Simulation summary

## Na2AgSbS4 (P-42m)
DFT (r2SCAN) results
density ρ: 3.13 g/cm^3
decomposition energy (negative if stable): 65 meV per atom

## HgFePt2O6 (Cmmm)
r²SCAN+U results
density ρ: 10.28 g/cm^3
decomposition energy (negative if stable): 206 meV per atom

## Be3HCl5 (Cc)
r²SCAN+rVV10 results
density ρ: 1.80 g/cm^3
decomposition energy (negative if stable): 68 meV per atom
cohesive energy: 3.65 eV per atom

## CsCrCl3 (C2/c)
r²SCAN+rVV10 results
density ρ: 3.57 g/cm^3
decomposition energy (negative if stable): -10 meV per atom
cohesive energy: 3.58 eV per atom